Simulation summary

1. missing O atom with S added, near the boundary of amorphous SiO2 on amorphous InGaZnO4, distance from interface 1 into the amorphous SiO2: 1.6 Å: HISS (remark: one site in one model; a nearby site is lower; a lower state of another sort isn't counted; not checked against measurements) binding energy Eb referenced to an isolated S atom, positive for a bound state, with the defect charge unchanged at +1 4.41 eV